{"compound": "reaction Si3H8* + Cl* → SiH3SiH2SiH2* + HCl* on Si-terminated C54-TiSi2(111)", "method": "rev-vdW-DF2", "remark": "not checked against measurements", "ΔEr (each adsorbed species calculated separately) [eV]": 0.64}
{"compound": "TiO2 (amorphous)", "system": "reaction Ti-O + H2O → Ti-OH + H-O of one molecule with one Ti-O bond, at one 1.88 Å bond picked for a low transition state, with the attacked Ti bonded to 5 O, and the leaving O to 3 Ti at angles of 101° and 127° to the bond", "method": "r2SCAN+rVV10", "remark": "this method missed its lab check on reaction energies; a learned potential made the glass; other bonds change too; the search is unsure in glasses with a metal; the attacked bond doesn't fully break", "energy of the product minus that of the free molecule plus the empty glass [eV]": -0.62}
{"compound": "a-Si3N4 with 4.3 NH2/nm² and 4.3 NH/nm²", "system": "reaction [C5H7O2]* + Ru(cymene)(chd) → [C5H7O2]Ru(cymene)* + chd (Ru(cymene)(chd) = (1,3-cyclohexadiene)(p-cymene)ruthenium) at a full inhibitor layer of acetylacetone (enol) (bound by Hacac + NH2* → C5H7O2* + NH3; 3.4 per nm²), less one molecule per cell,, 1.16 nm² cell", "method": "rev-vdW-DF2//r2SCAN+rVV10", "remark": "not checked against measurements; a spectator ligand has slipped on or left its metal; its edge-sharing tetrahedra may be unusually reactive; one patch of a glass that a learned potential made; the slab has a lower form", "net reaction energy with reactants and products at infinite separation [eV]": 2.06}
{"compound": "*CH2NH → *CH2 + *NH on the Si-terminated (10-12) facet of NbSi2", "method": "rev-vdW-DF2", "remark": "not checked against measurements; the surface itself rearranges", "ΔEr (each adsorbed species calculated separately) [eV]": -1.07}
{"compound": "H transfer from Rh(acac)2* to the Rh(211) surface to give Rh(CH3C(O)CHC(CH2)O)(acac)* + H*", "system": "acac: acetylacetonate", "method": "rev-vdW-DF2", "remark": "this method puts whole depositions too far uphill", "ΔEr (each adsorbed species calculated separately) [eV]": -0.41}
{"compound": "otherwise H-terminated Si0.75Ge0.25(001)-(2×1), coherently strained to Si (−1.0% strain)", "system": "reaction Cl* + H* → HCl(g) (recombinative desorption) at the two atoms of one dimer (Si-Cl and Si-H), 2.36 nm² cell", "method": "ωB97M-V//r2SCAN+rVV10 with a CCSD(T) cluster correction", "remark": "not checked against measurements; one random arrangement of the alloy", "E_rxn to fully separated products [eV]": 3.02, "reaction energy, final state = products on the surface before desorption [eV]": 2.80, "desorption energy E_des (gaseous product) [eV]": 0.22}
{"compound": "the reaction CHC* → CH* + C* on Al-terminated γ-TiAl(110)", "method": "optB88-vdW//rev-vdW-DF2", "remark": "not checked against measurements", "ΔEr (each adsorbed species calculated separately) [eV]": -0.20}
{"compound": "H-covered Si(001)-2×1, with one P atom just under the site", "system": "reaction SiH2(g) + H* → SiH3* (insertion in a surface bond) at a surface Si atom, 2.36 nm² cell", "method": "r2SCAN+rVV10", "remark": "not checked against measurements; a structure isn't fully relaxed", "reaction energy relative to the separated reactants [eV]": -2.96}
{"compound": "CH3NC(CH3)NC* + O* -> CH2NC(CH3)NC* + OH* on Ir (111)", "method": "rev-vdW-DF2", "remark": "not checked against measurements", "ΔEr (each adsorbed species calculated separately) [eV]": -0.14}
{"compound": "pristine Cu(111)", "system": "reaction HfCp(NMe2)3 → C11H22HfN3* + H* (by C-H scission; HfCp(NMe2)3 = (cyclopentadienyl)tris(dimethylamido)hafnium) at a full inhibitor layer of pyridine (bound by pyridine → C5H4N* + ½ H2; 4.7 per nm²), 1.48 nm² cell", "method": "rev-vdW-DF2//r2SCAN+rVV10", "remark": "not checked against measurements; a product has no bond to the surface, and might desorb; the inhibitors move aside, over an unknown barrier", "ΔEr for forming the adsorbed products from the non-interacting reactants [eV]": 0.97}
{"compound": "reaction Ni(EtCp)* → Ni* + (EtCp)* on Al/Ni-terminated NiAl(110)", "method": "optB88-vdW//rev-vdW-DF2", "remark": "this method puts whole depositions too far uphill", "ΔEr (each adsorbed species calculated separately) [eV]": 1.55}
{"compound": "surface reaction SiCl3N(CH3)2(a) → N(CH3)2(a) + SiCl3(a) on Si-terminated MnP-structured RhSi(011) (axes b < a < c)", "method": "rev-vdW-DF2", "remark": "not checked against measurements", "ΔEr (each adsorbed species calculated separately) [eV]": -0.72}
{"compound": "elementary step Ru(PF3)2* + * → Ru(PF3)* + PF3* on Ru(0001)", "method": "optB88-vdW//rev-vdW-DF2", "remark": "this method puts whole depositions too far uphill; a bond is so stretched that an adsorbate may be little more than its pieces; a ligand is bound by another atom than usual", "ΔEr (each adsorbed species calculated separately) [eV]": -0.58}
{"compound": "reaction EtCpH* → (EtCp)* + H* on Ru/Si-terminated CsCl-type RuSi(110)", "system": "EtCpH: 1-ethylcyclopentadiene", "method": "r2SCAN+rVV10//rev-vdW-DF2", "remark": "not checked against measurements", "ΔEr (each adsorbed species calculated separately) [eV]": 0.17}
{"compound": "the reaction Pt(CH3)2(CO)2* + H* → Pt(CH3)(CO)2* + CH4* on Si-terminated PtSi(011) (axes b < a < c)", "method": "r2SCAN+rVV10//rev-vdW-DF2", "remark": "this method puts whole depositions too far uphill", "ΔEr (each adsorbed species calculated separately) [eV]": -0.22}
{"compound": "otherwise H-terminated Si(001)-(2×1)", "system": "reaction CH3* + H* → CH4(g) (recombinative desorption) at neighbouring atoms of two dimers in one row (Si-CH3 and Ge-H), 2.36 nm² cell", "method": "RPBE//r2SCAN+rVV10", "remark": "not checked against measurements; a state with two lone dangling bonds may have a lower, spin-polarized form", "E_rxn to fully separated products [eV]": 1.35, "reaction energy, final state = products on the surface before desorption [eV]": 1.42, "desorption energy E_des (gaseous product) [eV]": -0.07}
{"compound": "splitting of adsorbed CNH into adsorbed CN and one hydrogen adatom on the silicon-terminated (10-11) plane of hexagonal MoSi2", "method": "RPBE//rev-vdW-DF2", "remark": "not checked against measurements; the surface itself rearranges", "ΔEr (each adsorbed species calculated separately) [eV]": -0.20}
{"compound": "the reaction HBr* → Br* + H* on Al-terminated Al3Ta(110)", "method": "optB88-vdW//rev-vdW-DF2", "remark": "not checked against measurements", "ΔEr (each adsorbed species calculated separately) [eV]": -1.42}
{"compound": "amorphous Ta2O5 with 4.7 OH per nm²", "system": "reaction [C2H3O2]* + MoO2Cl2 → Cl* + [C2H3O2]MoO2Cl* at a full inhibitor layer of acetic acid (bound by AcOH + OH* → C2H3O2* + H2O; 3.9 per nm²), 1.27 nm² cell", "method": "HSE06-D3(BJ)//r2SCAN+rVV10", "remark": "not checked against measurements; in the adsorbed product the ligand only bridges to the surface; one patch of a glass that a learned potential made; the reference layer relaxed to a lower form; the slab has a lower form", "ΔEr for forming the adsorbed products from the non-interacting reactants [eV]": -0.84}
{"compound": "acac_ad + CH3OH_ad → Hacac_ad + CH3O_ad on the (110) surface of Mo", "system": "Hacac: acetylacetone (enol), acac: acetylacetonate", "method": "RPBE//rev-vdW-DF2", "remark": "not checked against measurements", "ΔEr (each adsorbed species calculated separately) [eV]": -0.03}
{"compound": "transfer of one chlorine atom from adsorbed Al(acac)Cl2 to the Al/Rh-terminated RhAl(110) surface to form adsorbed Al(acac)Cl", "system": "acac: acetylacetonate", "method": "optB88-vdW//rev-vdW-DF2", "remark": "this method puts whole depositions too far uphill", "ΔEr (each adsorbed species calculated separately) [eV]": -0.19}
{"compound": "Ti(NH3)Cl4(ad) → Ti(HCl)(NH2)Cl3(ad) on TiN(100) (N/Ti-terminated)", "method": "optB88-vdW//rev-vdW-DF2", "remark": "this method puts whole depositions too far uphill", "ΔEr (each adsorbed species calculated separately) [eV]": 1.40}
{"compound": "a-SiOCN containing 11 at.% H (Si40O40N18C10H14 cell)", "system": "reaction Si-C + NH3 → Si-NH2 + H-C of one molecule with one Si-C bond, lowest found in a search over such bonds", "method": "PBE0-D3(BJ) on r2SCAN+rVV10 geometries", "remark": "the same calculation in r2SCAN+rVV10 missed its lab check on reaction energies; the glass is a bond-switching model", "energy of the product minus that of the free molecule plus the empty glass [eV]": -2.72}
{"compound": "H-covered Si(001)-2×1", "system": "reaction H* + H* → H2(g) (recombinative desorption) with one atom from each of two neighbouring top atoms that aren't dimerised (GeH-H and GeH-H), 2.36 nm² cell", "method": "rev-vdW-DF2//r2SCAN+rVV10", "remark": "not checked against measurements", "E_rxn to fully separated products [eV]": -0.15, "reaction energy, final state = products on the surface before desorption [eV]": -0.17, "desorption energy E_des (gaseous product) [eV]": 0.03}
{"compound": "the reaction CH3N* → CH2N* + H* on Al/Sc-terminated Al3Sc(111)", "method": "r2SCAN+rVV10//rev-vdW-DF2", "remark": "not checked against measurements", "ΔEr (each adsorbed species calculated separately) [eV]": 0.74}
{"compound": "hydroxylated monoclinic ZrO2(-111), with 2.3 terminal OH, 2.3 bridging OH and 2.3 H2O per nm²", "system": "reaction O-H* + GaMe3 → O-GaMe2* + CH4 (first ligand exchange), 1.33 nm² cell", "method": "rev-vdW-DF2//r2SCAN+rVV10", "remark": "not checked against measurements", "net reaction energy including product desorption, from separated reactants to separated products [eV]": -1.82, "energy of the adsorbed products relative to the separated reactants, before desorption [eV]": -2.05, "desorption energy E_des (gaseous product) [eV]": 0.23}
{"compound": "a-Al2O3 slab with 7.2 surface OH per nm²", "system": "reaction OH* + BuNH2 → C4H10N* + H2O (BuNH2 = butylamine), 1.11 nm² cell", "method": "optB88-vdW//r2SCAN+rVV10", "remark": "not checked against measurements; one patch of a glass that a learned potential made; the slab has a lower form", "ΔEr for forming the adsorbed products from the non-interacting reactants [eV]": -0.42, "net reaction energy with reactants and products at infinite separation [eV]": 0.35, "reaction energy from the separated reactants to the separated products, with the surface annealed [eV]": 0.19, "desorption energy E_des of the gas-phase product [eV]": 0.77}
{"compound": "Al–Cl bond cleavage in adsorbed Al(N(CH3)2)Cl to give adsorbed Al(N(CH3)2) and Cl on Al/Co-terminated CoAl(110)", "method": "RPBE//rev-vdW-DF2", "remark": "this method puts whole depositions too far uphill", "ΔEr (each adsorbed species calculated separately) [eV]": -0.07}
{"compound": "a-SiBCN containing 8 at.% H (Si28B24N54C8H10 cell)", "system": "reaction Si-C + NH3 → Si-NH2 + H-C of one molecule with one Si-C bond, lowest found in a search over such bonds", "method": "r2SCAN+rVV10", "remark": "this method missed its lab check on reaction energies; the glass is a bond-switching model; this glass's gap and easiest reactions may be those of defects; the attacked bond doesn't fully break", "energy of the product minus that of the free molecule plus the empty glass [eV]": -2.55}
{"compound": "a-SiO2 with Si-CH3 species at an areal density of 4.1 nm⁻²", "system": "etch step (*O)3Si(CH3) + HF(g) + NH3(g) → (*O)3SiF + CH4(g) + NH3(g) (HF replacing CH3, with NH3 as the proton's relay), at the Si that starts bonded to O at 1.61, O at 1.64, O at 1.66 and C at 1.84 Å, whose 1.84 Å bond breaks, 1.45 nm² cell", "method": "HSE06-D3(BJ)//r2SCAN+rVV10", "remark": "not checked against measurements; may include the release of crowding strain; one patch of a glass that a learned potential made; one site of one small amorphous model", "reaction energy ΔEr (free reactants → free products) [eV]": -1.55, "reaction energy before product desorption (relative to isolated reactants) [eV]": -1.89, "energy cost of releasing both volatile products from the surface into the gas phase [eV]": 0.34}
{"compound": "surface-fluorinated monoclinic HfO2(-111) (F coverage: 18.3 atoms/nm²)", "system": "ligand transfer F* + AlCl(CH3)2 → Cl* + AlF(CH3)2, which hands Cl to a top Hf atom (originally bonded to 5 F and 3 O), 1.31 nm² cell", "method": "rev-vdW-DF2//r2SCAN+rVV10", "remark": "not checked against measurements; the ligand ends on another atom; the starting site has a lower form; the surface is metastable, as it has a lower form", "reaction energy ΔE = E(separated products) − E(separated reactants) [eV]": 0.09, "desorption energy of the product molecule [eV]": 0.83}
{"compound": "SiHF3(ads) → SiF3(ads) + H(ads) on Ni-terminated δ-Ni2Si(100) (axes b < a < c)", "method": "rev-vdW-DF2", "remark": "not checked against measurements", "ΔEr (each adsorbed species calculated separately) [eV]": -0.08}